According to r2SCAN meta-GGA, the (010) Cs₄IrO₄ surface (C2/m) (13.3 Å thin film) has an E_surf of 0.48 J m⁻².
At the r2SCAN meta-GGA level, Rh₄PtGa₅ (P4/mmm) shows a lattice parameter a of 2.926 Å, a lattice parameter c of 16.14 Å, a D_calc of 11.48 g cm⁻³, a nearest-neighbor distance averaged over all atoms of 2.611 Å and a minimum interatomic distance of 2.588 Å.
At the r2SCAN meta-GGA level, the neutral point defect v_Si (site 1 of 3) in SnGe₁₂Si₃ (Pm) (32-atom supercell, referenced to the pure elements) shows an E_form of 2.67 eV.
At the r2SCAN meta-GGA level, the point defect Se_Te (site 6 of 7) in CdHg₆Te₇ (Cm) (sublattice concentration 1/21) shows an energy of substitution of -0.05 eV.
At the B3PW91 level, Rb₂VAs₂ (Ibam) shows a computed maximum bandgap in the neighbourhood of the Fermi energy of 1.035 eV, a computed energy gap between occupied and unoccupied states of 1.035 eV and a maximum local spin moment of 1.668 Bohr magnetons.
At the HLE17 level, the (11-20) PtPd surface (P-6m2) (4.1 Å thin film) shows a work function of 5.47 eV.
According to HSE06 hybrid DFT, the neutral point defect v_Mn in namansilite (NaMnSi₂O₆) (40-atom supercell, referenced to the pure elements) has an E_form of 8.94 eV.
According to r2SCAN meta-GGA, Ba2SrGe6 (Immm) has an electronic density of states near the Fermi level (within about 0.4 eV) of 0.305 states/eV per atom.
At the SevenNet-0 (machine-learned potential) level, Hf₂Ni₂Ga (P4/mbm) shows a frequency of the lowest Γ-point optical mode (negative values denote imaginary frequencies) of 53.16 cm^-1.
According to LC-ωPBE, the neutral point defect Ptᵢ in Ag₃PtF₇ (Cm) (33-atom host supercell) has a computed maximum bandgap in the neighbourhood of the Fermi energy of 7.371 eV and a computed energy gap between occupied and unoccupied states of 7.371 eV.
At the r2SCAN+D3(BJ)-ATM level, Ti₃Mo₅ (C2/m) shows a computed band-gap energy of 0.00 eV.
At the HISS+SOC level, the point defect S_Se (site 2 of 3) in a sheet of Hf₂PtSe₃Te₃ (sublattice concentration 1/9) shows a CBM depth below vacuum of 4.29 eV.
At the r2SCAN+D3(BJ)-ATM level, the point defect Ti_W in TaW₂Mo₂ (R-3m) (sublattice concentration 1/14) shows an energy of substitution of -0.30 eV.
According to HISS, SnZnO2 (P-1) has a computed band-gap energy of 2.60 eV.
At the r2SCAN meta-GGA level, Hf₄Zr₂AlAs₂ (Amm2) shows a mean atomic volume of 19.8 Å3/atom.
According to r2SCAN meta-GGA, the neutral point defect v_Si (site 2 of 3) in a sheet of SiAs (silicon monoarsenide) (As-rich case, periodic cell with 36 atoms) has an E_form of 2.07 eV.
At the GAM level, the (10-10) Ta₄W₂Mo₃ surface (P-3m1) (15.6 Å thin film) shows an electronic density of states near the Fermi level (within about 0.2 eV) of 0.861 states/eV per atom.
At the HSE06 hybrid DFT level, Ca₄Rh₃H₁₂ (Im-3m) shows an electronic density of states near the Fermi level (within about 0.4 eV) of 0.114 states/eV per atom.
According to r2SCAN meta-GGA, Ti₅Si (Cmmm) has a mean atomic volume of 16.1 Å3/atom.
According to r2SCAN+SOC, a neutral Si-on-Au antisite in LaYAuSi3 (Fmmm) (24-atom cell, from the pure elements) (remark: doubtful: it includes the strain energy of another functional's geometry) has an E_form of 1.55 eV.
At the HSE06 hybrid DFT level, CsCoF₃ (P6₃/mmc) shows a lattice parameter a of 6.340 Å, a lattice parameter c of 5.405 Å, a D_calc of 4.391 g cm⁻³, a nearest-neighbor distance averaged over all atoms of 2.279 Å and a minimum interatomic distance of 2.054 Å.
According to r2SCAN meta-GGA, HgCd₂SSe₂ (P1) has a Hill shear modulus of 15.21 GPa, a Young's modulus E in the Hill approximation of 41.70 GPa, a Poisson's ratio (Hill) of 0.371, a longitudinal acoustic velocity (polycrystalline average) of 3.481 km s⁻¹, a polycrystalline shear wave velocity of 1.577 km s⁻¹ and a Debye temperature from elastic constants of 174.7 K.
According to DFT (PBEsol), the (010) surface of CaCO3-IIIb (P-1) (12.1 Å film) has a nearest-neighbor distance averaged over all atoms of 1.485 Å, a slab thickness between the outermost nuclei of 11.19 Å and a minimum interatomic distance of 1.255 Å.
According to r2SCAN meta-GGA, S substituting for Te in Ba2GeTe2F2 (P-4m2) (1 in 8) has an energy of substitution of -0.35 eV.